Within r²SCAN, Mn$_{2}$TiV (space group P4/mmm, tetragonal) is found to have a real part of the dielectric function at 633 nm of 3.8 and an imaginary permittivity ε″ at 633 nm of 17.
Au$_{2}$NbNi$_{3}$ (space group Cmmm, orthorhombic) was studied in r²SCAN, where its real part of the dielectric function at 633 nm equals 4.7 and its imaginary permittivity ε″ at 633 nm equals 34.
AuMg$_{8}$Zn$_{2}$ (space group Immm, orthorhombic) was studied in r²SCAN, where its real part of the dielectric function at 633 nm equals -26 and its imaginary permittivity ε″ at 633 nm equals 33.
Within r²SCAN+rVV10, Br6 Si1 Tb4 (space group Pbam) is found to have a real part of the dielectric function at 633 nm of 10 and an imaginary permittivity ε″ at 633 nm of 2.2.
Within r²SCAN, B$_{2}$Ca$_{2}$InIr$_{5}$ (space group P4/mbm, tetragonal) is found to have a real part of the dielectric function at 633 nm of 4.9 and an imaginary permittivity ε″ at 633 nm of 17.
AsPd$_{4}$Sb$_{3}$Sr$_{2}$ (space group P$\bar{4}$m2, tetragonal) was studied in r²SCAN, where its real part of the dielectric function at 633 nm equals -7.3 and its imaginary permittivity ε″ at 633 nm equals 8.0.
BMn$_{4}$Y (space group P6/mmm, hexagonal) was studied in r²SCAN, where its real part of the dielectric function at 633 nm equals 1.2 and its imaginary permittivity ε″ at 633 nm equals 19.
Within r²SCAN, ErMgPd (space group P$\bar{6}$2m, hexagonal) is found to have a real part of the dielectric function at 633 nm of -8.0 and an imaginary permittivity ε″ at 633 nm of 14.
rock-salt SnTe (space group Fm-3m) was studied in r²SCAN+rVV10, where its real part of the dielectric function at 633 nm equals -37 and its imaginary permittivity ε″ at 633 nm equals 48.
MgNiSn$_{4}$ (space group I4/mcm, tetragonal) was studied in r²SCAN, where its real part of the dielectric function at 633 nm equals -7.4 and its imaginary permittivity ε″ at 633 nm equals 37.
Within r²SCAN, Nd1 Ni9 Si2 (space group I4₁/amd) is found to have a real part of the dielectric function at 633 nm of -11 and an imaginary permittivity ε″ at 633 nm of 24.
Within r²SCAN, B$_{3}$NiTi (space group Cmcm, orthorhombic) is found to have a real part of the dielectric function at 633 nm of 4.9 and an imaginary permittivity ε″ at 633 nm of 23.
Within r²SCAN, Au$_{7}$Bi$_{2}$Ga (space group P$\bar{4}$m2, tetragonal) is found to have a real part of the dielectric function at 633 nm of -15 and an imaginary permittivity ε″ at 633 nm of 19.
Within r²SCAN+rVV10, Ca$_{2}$CuZn (space group R3m, rhombohedral) is found to have a real part of the dielectric function at 633 nm of -11 and an imaginary permittivity ε″ at 633 nm of 5.2.
Ba$_{2}$PdSi (space group Amm2, orthorhombic) was studied in r²SCAN, where its real part of the dielectric function at 633 nm equals 7.6 and its imaginary permittivity ε″ at 633 nm equals 12.
Bi$_{5}$O$_{12}$Rh$_{2}$ (space group C2/m, monoclinic) was studied in r²SCAN, where its real part of the dielectric function at 633 nm equals 4.8 and its imaginary permittivity ε″ at 633 nm equals 1.9.
Ti4AlGe7 (space group I-4m2) was studied in r²SCAN, where its real part of the dielectric function at 633 nm equals 12 and its imaginary permittivity ε″ at 633 nm equals 28.
AuBiC$_{2}$Zr$_{4}$ (space group P$\bar{6}$m2, hexagonal) was studied in r²SCAN, where its real part of the dielectric function at 633 nm equals -0.14 and its imaginary permittivity ε″ at 633 nm equals 18.
erbium disilicide (ErSi$_{2}$) (space group Cmcm, orthorhombic) was studied in r²SCAN, where its real part of the dielectric function at 633 nm equals 0.26 and its imaginary permittivity ε″ at 633 nm equals 15.
Mo$_{5}$W$_{7}$ (space group Cmmm, orthorhombic) was studied in r²SCAN, where its real part of the dielectric function at 633 nm equals 4.9 and its imaginary permittivity ε″ at 633 nm equals 30.
Within r²SCAN, AgAl$_{3}$La (space group I$\bar{4}$m2, tetragonal) is found to have a real part of the dielectric function at 633 nm of 2.6 and an imaginary permittivity ε″ at 633 nm of 25.
Within r²SCAN, InLa$_{12}$Rh$_{6}$ (space group Im$\bar{3}$, cubic) is found to have a real part of the dielectric function at 633 nm of -3.3 and an imaginary permittivity ε″ at 633 nm of 18.
Mg5Ag5Zn2 (space group R-3m) was studied in r²SCAN, where its real part of the dielectric function at 633 nm equals -11 and its imaginary permittivity ε″ at 633 nm equals 10.
In$_{2}$Ni$_{2}$RhSc$_{5}$ (space group P4/mbm, tetragonal) was studied in r²SCAN, where its real part of the dielectric function at 633 nm equals -0.86 and its imaginary permittivity ε″ at 633 nm equals 16.